Computed values

- Cs₆Au₂IBr₃ [C2]: MN15 (remark: doubtful: it includes the strain energy of another functional's geometry) ΔH_mix relative to Cs₃AuI₂ (Immm) and Cs₃AuBr₂ (Immm) 1.965 meV/atom